| Formula | Symmetry | Theory | Remark | ΔE_mix vs. P-1 KHInBP2O9 and P-1 RbHInBP2O9 [meV atom⁻¹] |
|---|---|---|---|---|
| RbKH2In2B2P4O18 | #1 | LAK | doubtful: it includes the strain energy of another functional's geometry | 0.816 |